First-principles data

As2Ga2Te5 (No. 164) by r2SCAN+rVV10 → magnetization M 0.00 μB/atom
AgCuS3 (C2/c) by r²SCAN → magnetization M 0.00 μB/atom